DFT results

We ran PBEsol on Ir (Fm-3m) (remark: not checked against measurements) and found that its Ir Frenkel pair formation energy (defects far apart) is 10.93 eV.